Simulation summary

formula; case; theory; remark; O K-edge absorption intensity at the top of peak 1 of 3 (as a cross section) [Mb]; peak absorption cross section at the oxygen K edge (2nd peak out of 3) [Mb]; O K-edge XANES intensity at the top of peak 3 of 3 (as a cross section) [Mb]
amorphous phase of InGaZnO₄ (270 K/ps quench); O atom (neighbours Ga at 1.81 Å (which has 4 O), Ga at 1.88 Å (5 O), Zn at 1.97 Å (5 O)), no defects, quench #4, broadening = 1 eV, energy calibrated to expt. ZnO peak; LAK with a full core hole on r²SCAN geometries; "not checked against measurements; a learned potential made the glass"; 1.33; 1.26; 0.51